Task: estimate the r²SCAN ΔSCF on r²SCAN+rVV10 geometries result for a C atom (in C11H10Co2O5; bonded to 3 H and C; one of 3 alike) of the adsorbed product of the step CCTBA → CO* + C11H10Co2O5* (CCTBA dissociates at its Co-C bond) on Al2O3(0001) (α phase, clean surface) (coverage 0.73 per nm²) (remark: its lab check passed, but had no case like this; the product may have lower forms).
Answer: core-level C 1s binding energy (from the vacuum level of the adsorbate-free surface, calibrated to one measured line) 289.76 eV

Task: estimate the r²SCAN on r²SCAN+rVV10 geometries result for a surface Hf atom (bonded to 5 O, and to F of the adsorbate; 0.9 Å below the adsorbate-free surface's top heavy atom) beside intact adsorbed NF3 on bare (001) surface of monoclinic HfO2 (coverage 0.95 per nm²) (remark: the surface is metastable, as it has a lower form; at best metastable, as a reacted form is lower).
Answer: Bader charge of Hf (ground state) 2.60 e and Bader charge of Hf (with the core hole, counting its charge) 2.74 e

Task: estimate the DFT-HSE06 result for Cr on W's site beside O on Se's site in free-standing monolayer 2H-WSe2 (remark: such sites, shapes and spins missed their lab check).
Answer: distance from the Cr atom to its nearest neighbour, O (charge +1) 2.03 Å, Bader charge of the Cr atom (charge +1) 1.20 e, distance from the O atom to its nearest neighbour, W (charge +1) 2.01 Å and Bader charge of the O atom (charge +1) -1.16 e

Q: What does HSE06 on r²SCAN geometries give for an O atom (bonded to 2 Ga and 1 Zn; 2.69 Å from the defect) at an O vacancy holding one H (charge +1; as H on metal; the missing O was bonded to 1 In and 2 Ga; nearest metals Ga at 1.8 Å, Ga at 1.9 Å, In at 2.4 Å, Ga at 3.2 Å and Ga at 3.5 Å) in amorphous In-Ga-Zn oxide (In:Ga:Zn = 1:4:1) (remark: such values missed their lab check; a learned potential made the glass)?
A: The quadrupole coupling C_Q of ¹⁷O is -5.31 MHz.

Q: What does HSE06 on r²SCAN geometries give for an O atom (bonded to 2 Ga and 1 Zn; to 3 Ga and 1 Zn without the defect; 2.64 Å from the defect) at an O vacancy (charge +2; the missing O was bonded to 2 Ga and 2 Zn; nearest metals Ga at 2.2 Å, Zn at 2.4 Å, Ga at 2.4 Å, Zn at 2.7 Å and Zn at 2.8 Å) in amorphous ternary oxide containing gallium and zinc in a mole ratio of 2 to 1 (remark: such values missed their lab check; a learned potential made the glass)?
A: The quadrupole coupling C_Q of ¹⁷O is 5.46 MHz.

Q: What does detailed balance with unit sticking on r²SCAN+rVV10//rev-vdW-DF2 give for CH3CH2CH2CH3* on Co/Si-terminated CoSi2(110) (remark: the same calculation in rev-vdW-DF2 missed its lab check on binding energies)?
A: The log10 of the desorption rate constant in s⁻¹ (200 °C) is 10.6, the log10 of the desorption rate constant in s⁻¹ (300 °C) is 11.4 and the log10 of the desorption rate constant in s⁻¹ (400 °C) is 12.0.

Q: What does DFT-r2SCAN give for Ge at the Σ7 (321)[-111] symmetric tilt grain boundary in bcc Mo (one solute atom per 0.93 nm²) (remark: only its sign was checked against measurements)?
A: The Rice-Wang change in the work of separation per solute atom (negative if embrittling) (solute at its most stable site on either fracture surface) is -1.17 eV and the change in the work of separation per area (solute at its most stable site on either fracture surface) is -0.20 J/m².

Q: What does DFT-r2SCAN give for a pair made of scandium replacing gallium and fluorine replacing nitrogen (Sc_Ga–F_N) in wurtzite GaN (in its lowest form at each charge) (remark: not checked against measurements)?
A: The transition level above valence band (+2/0) is 1.99 eV, the pressure coefficient of the transition level's height above the valence band (+2/0) is -5 meV/GPa and the pressure coefficient of the transition level's depth below the conduction band (+2/0) is 41 meV/GPa.

Task: estimate the r²SCAN on HSE06 geometries result for a pair made of yttrium replacing aluminum and gallium replacing aluminum (Y_Al–Ga_Al) in wurtzite AlN (space group P6_3mc) (charge +1, spin 1/2, about C1 symmetry, nucleus: N with 3 Al at 1.88 to 1.90 Å and 1 Ga at 1.90 Å, 2.85 Å from the atom with the most spin).
Answer: quadrupole coupling eQVzz/h of ¹⁴N 1.48 MHz and net spin on the atom (in its Voronoi cell) 0.079 electrons

Q: What does HSE06 on r²SCAN geometries give for an H atom (neighbours In at 1.87 Å (which has 5 O), In at 1.92 Å (4 O); nearest O at 2.59 and 2.59 Å) at interstitial H (charge -1; as H on metal; nearest metals In at 1.9 Å, In at 1.9 Å, In at 2.5 Å, In at 3.1 Å and In at 3.4 Å) in amorphous ternary oxide containing indium and zinc in a mole ratio of 2 to 1 (remark: such values missed their lab check, which had only other elements; a learned potential made the glass; the structure isn't a minimum in HSE06; usually not the lowest form at this charge; includes a lasting rearrangement of the glass)?
A: The quadrupole coupling C_Q of ²H is -0.038 MHz and the field-gradient asymmetry η is 0.79.

Task: estimate the r²SCAN+rVV10 result for the reaction Ge-H* + SiH2Cl2 → Ge-SiH2Cl* + HCl (ligand exchange on a hydrogen-ended surface) on H-passivated Ge(100)-(2×1), each dimer atom bonded to one H (1.28 nm² cell).
Answer: H-Cl distance at the transition state (a bond that the reaction forms) 1.86 Å, Si-Ge distance at the transition state (a bond that the reaction forms) 2.74 Å, Ge-H distance at the transition state (a bond that the reaction breaks) 1.81 Å, Si-Cl distance at the transition state (a bond that the reaction breaks) 2.76 Å and lower bound on the transition state's imaginary frequency 555 cm-1

Task: estimate the rev-vdW-DF2 result for the reaction CoCp(CO)2(g) + 6 O2(g) → Co(s) + 7 CO2(g) + 5/2 H2(g) (remark: this method missed its lab check, putting depositions too far uphill).
Answer: electronic reaction energy -24.97 eV, reaction free energy with each gas at 1 bar (200 °C) -26.32 eV, reaction free energy with each gas at 1 bar (300 °C) -26.56 eV and reaction free energy with each gas at 1 bar (400 °C) -26.80 eV

Task: estimate the PBEsol on HSE06 geometries result for a pair made of a copper interstitial defect and hafnium replacing silicon (Cu_i–Hf_Si) in alpha-quartz SiO2 (space group P3_221) (charge +2, spin 1/2, about C1 symmetry, nucleus: O with 2 Si at 1.68 Å and 1 Cu at 1.92 Å, 1.92 Å from the atom with the most spin).
Answer: isotropic ¹⁷O hyperfine coupling a -26.5 MHz, axial ¹⁷O hyperfine coupling b (A∥ = a + 2b) -12.0 MHz, quadrupole coupling eQVzz/h of ¹⁷O 5.39 MHz and net spin on the atom (in its Voronoi cell) 0.067 electrons

Q: What does DFT-HSE06 give for S_Si near the Si3N4/Si(001) interface (3.3 Å into the Si from interface 1) (remark: one site in one model; shallow levels aren't counted)?
A: The stable charge with the Fermi level at the VBM of Si is 2 e and the stable charge with the Fermi level at the CBM of Si is 0.00 e.

Q: What does DD-r²SCAN give for As on O's site in wurtzite ZnO (space group P63mc) (net spin 2 μB at charge +1 and 1 μB at charge 0)?
A: The mass-weighted displacement ΔQ between the charge states (+1/0) is 2.79 amu^½ Å and the largest displacement of an atom between the charge states (+1/0) is 0.22 Å.

Q: What does RPBE//rev-vdW-DF2 give for the elementary step CH2CHNCH* + * → CHCHNCH* + H* on NiAl(100) with Al termination (remark: not checked against measurements)?
A: The reaction energy (each species adsorbed separately) is -0.21 eV.

Task: estimate the r²SCAN+rVV10 with HSE06 band edges result for a boron interstitial defect (B_i) in stibnite Sb2S3 (remark: a lower state may be missing).
Answer: transition level above valence band (+3/+1) 0.85 eV, transition level below conduction band (+3/+1) 0.98 eV, transition level above valence band (+1/-1) 1.45 eV and transition level below conduction band (+1/-1) 0.37 eV

Task: estimate the PBEsol on r²SCAN geometries result for hafnium replacing osmium (Hf_Os) in OsAl (space group Pm-3m) (rich limits set by the pure elements or spontaneous vacancies, ignoring other compounds) (remark: not checked against measurements).
Answer: solution energy (Os-rich, Hf from bulk Hf) 0.07 eV and solution energy (Al-rich, Hf from bulk Hf) -0.64 eV

Task: estimate the RPBE//r²SCAN+rVV10 result for the reaction Ga(CH3)3(g) → Ga(CH3)2* + CH3* (dissociative adsorption; Ga(CH3)2 goes to the As atom and CH3 to the Ga atom) at two bonded surface atoms (bare Ga and bare As) on clean GaAs(110) under +1.5% biaxial strain (1.39 nm² cell) (remark: not checked against measurements).
Answer: adsorption energy before reaction (negative if bound) 0.18 eV and reaction energy (from the separated reactants to the product) -0.14 eV

Q: What does B3LYP-D4/C-PCM with no outer waters give for the monocation [Au(C2H3N3)2]⁺ in water solution (linear, singlet, ligand bound by 2 ring N, protonated at ring N ×2; ligand, in any protonation state: 1,2,4-triazole)?
A: The N-H bond length of the most positive H is 1.021 Å, the zero-point energy is 326.9 kJ/mol and the coordination number of Au is 2.

Q: What does DFT-HSE06 give for gallium interstitial close to the amorphous Al2O3/amorphous InGa3Zn2O8 interface (1.8 Å into the amorphous InGa3Zn2O8 from interface 1, bonded to 4 O at charge +3, bonded to 3 O + 1 Zn at charge +1, Fermi level at the VBM of amorphous InGa3Zn2O8, against α-Ga) (remark: one site in one model; includes a wider rearrangement of the stack; not converged with the cell's size; an unsure charge correction; its depth differs with its charge; a hybrid's energy for a metal is a doubtful reference; not checked against measurements)?
A: The formation energy (charge +3) is -8.25 eV.

Q: What does LC-ωPBE-D3(BJ)/SMD//B3LYP-D4 give for the aqueous cleavage of the Si-O bond of Si(OSiH3)3-OH (a cluster model of SiO2) by NH2O⁻ (3 further explicit waters, etchant at 1 mol/L, associative path) (remark: this method missed its lab check)?
A: The Gibbs energy barrier at 25 °C (largest rise from the reactants or any minimum reached first) is 91.6 kJ/mol and the log10 of the Eyring rate per bond in s⁻¹ (25 °C, 1 mol/L of etchant) is -3.2.

Task: estimate the ωB97M-V//r²SCAN+rVV10 result for the ligand transfer F* + TiCl4 → Cl* + TiFCl3, which hands Cl to a top Cd atom (originally bonded to 7 F) on CdF2(111) (1.50 nm² cell) (remark: not checked against measurements).
Answer: energy of the most strongly bound state found (relative to the separated reactants) -2.29 eV and reaction energy (from the most strongly bound state found to the separated products) 1.29 eV

Task: estimate the rev-vdW-DF2 result for an anti-aligned CdCl2-on-HfSe2 bilayer in the AbC AcB registry (sites lettered from the bottom, anions in capitals, strained to a common lattice) (remark: not checked against measurements).
Answer: electrostatic potential step (vacuum above minus below) 57.0 mV, interlayer shear mode of rigid layers 14.7 cm-1 and interlayer breathing mode of rigid layers 29.4 cm-1